Calculated properties

crystal & case & functional & remark & energy change on moving the solute from its most stable site in bulk Ru to this site (negative if bound) [eV] \\
\hline
F atom occupying a grain-boundary interstice in hcp Ru, asymmetric 70° boundary, (10 -6 -4 1)/(8 -6 -2 -9) & site ranked 3 of 79 by stability with a machine-learned interatomic potential (1 = most stable), 0.99 solute atoms/nm² & PBEsol & not checked against measurements & -2.82 \\